Computed values

Task: estimate the Boltzmann equation in r2SCAN+rVV10 result for trigonal NiGa2S4 (nickel gallium sulfide) [P-3m1, #164] (remark: without scattering by spins).
Answer: lattice thermal conductivity anisotropy κ_max/κ_min at 300 K (dispersion-corrected r2SCAN) 9.2, κ_lat along the lowest-conductivity axis (T = 300 K, BTE, r²SCAN) 2.83 W/m-K and average lattice thermal conductivity at 300 K from the Boltzmann transport equation with r2SCAN 18.21 W/m-K